Calculated properties

crystal & space group & method & width of hyperbolic range [eV] & mean interband ε2 from 800 to 2500 nm \\
\hline
Fe$_6$Si & R$\bar{3}$m & DFT (r2SCAN) & 0.00 & 33 \\
Al$_3$NiNb$_3$Si$_2$ & P$\bar{6}$2m & DFT (r2SCAN) & 0.00 & 42 \\
Sn$_3$Pd$_4$LaBa$_2$ & P$\bar{4}$m2 & DFT (r2SCAN) & 0.00 & 29 \\
Sn$_2$AgPd & P$\bar{3}$m1 & DFT (r2SCAN) & 0.00 & 44 \\
Y3Pt4In2 & C2/m & DFT (r2SCAN) & 0.00 & 39 \\
Al$_3$Rh$_2$Ba & Cmcm & DFT (r2SCAN) & 0.00 & 37 \\
Sc2CuGa2 & P4/mbm & DFT (r2SCAN) & 0.00 & 30 \\
Cu$_5$P & C2/m & DFT (r2SCAN) & 0.00 & 36 \\
AlMg$_4$Ba & Pmma & DFT (r2SCAN) & 0.00 & 40 \\
Sn$_5$La & Immm & DFT (r2SCAN) & 0.00 & 55 \\
Ga$_6$InMg$_{12}$ & R$\bar{3}$ & DFT (r2SCAN) & 0.00 & 92 \\
Mg5PdAg2 & Pbam & DFT (r2SCAN) & 0.00 & 26 \\